Simulation summary

| Compound | Symmetry | Case | Functional | Remark | Result |
|---|---|---|---|---|---|
| Ga₃P₂As(001) | No. 12 | 10.0 Å slab | r2SCAN meta-GGA | - | mean NN distance 2.353 Å; z_max − z_min of the slab's atomic positions 7.576 Å; separation of the closest pair of atoms 2.194 Å |
| TiNi₂Cu(100) | No. 59 | 4.2 Å slab | r2SCAN+rVV10 | - | workfunction 4.6 eV |
| MgCdZnTe₃(010) | No. 44 | 11.2 Å slab | DFT-LDA | - | VBM depth below vacuum 5.5 eV |
| Ti2GaC MAX phase | P63/mmc | In substituting for Ti, 1 in 16 | MS1 | doubtful: it includes the strain energy of another functional's geometry | energy of substitution 3.4 eV |